Simulation summary

crystal & symmetry & system & observed & method & calculated band gap [eV] \\
\hline
NbSe$_{8}$Zr$_{3}$ & R$\bar{3}$m & two-dimensional (2D) nanosheet, N = 2 layers & - & TM & 0.00 \\
Ag$_{2}$AsBa$_{2}$Sb & P$\bar{6}$m2 & - & - & HISS & 0.66 \\
Ag$_{8}$Ni (110) surface & I4/mmm & t$_{film}$ = 18.0 Å & - & DFT-HSE06 & 0.00 \\
Pt$_{2}$SSe$_{2}$SnTe$_{3}$ & Cm & - & - & HSE03 & 0.00 \\
Co$_{2}$La$_{6}$Pd (11$\bar{2}$0) surface & P$\bar{3}$1m & t$_{film}$ = 7.0 Å & - & HSE12s & 0.00 \\
As$_{2}$Se$_{3}$ & P$\bar{3}$m1 & two-dimensional (2D) nanosheet, 1-layer & bulk As2Se3 (amorphous): optical gap 1.76 eV (298 K, Tauc gap) & GW (G0W0@r2SCAN) & 1.29 \\
GaMg$_{2}$SnSr$_{2}$ & P2$_{1}$/m & - & - & HISS & 0.00 \\
BaLa$_{2}$O$_{2}$ (101) surface & I4/mmm & t$_{film}$ = 12.2 Å & - & DFT-HSE06 & 0.00 \\
Al$_{3}$Pd$_{4}$Zr & R$\bar{3}$m & - & - & HSEsol & 0.00 \\
Al$_{2}$As$_{2}$InSb (100) surface & I$\bar{4}$m2 & t$_{film}$ = 4.2 Å & - & DFT-HSE06 & 2.08 \\
C$_{3}$GaGe$_{3}$N & Pm & - & - & SCAN & 2.28 \\
Nb$_{4}$Pt (100) surface & Fmmm & t$_{film}$ = 6.9 Å & - & r2SCAN+SOC & 0.00 \\
AsIrTe & Pca2$_{1}$ & - & - & r2SCAN+D3(BJ) & 0.94 \\
Al$_{3}$Rh (0001) surface & P6$_{3}$/mmc & t$_{film}$ = 7.7 Å & - & rev-vdW-DF2 & 0.00 \\
Y2In2SeS5 & Cm & - & - & B1WC & 1.52 \\
NbTi$_{2}$ (001) surface & I4/mmm & t$_{film}$ = 8.7 Å & bulk NbTi2 (phase not stated): band gap 0 eV (a metal, no gap) & DFT-HSE06 & 0.00 \\